First-principles data

compound  symmetry  case  theory  result
monoclinic YIn3N4  #8  (31-3) face  DFT-r2SCAN  surface energy 1.38 J/m2
rhombohedral Mn3FeGe4  #146  -  DFT-r2SCAN  density 7.80 g/cm³; energy above competing phases 118 meV/atom; cohesive energy 3.76 eV/atom; states at Fermi level 0.48 per eV per atom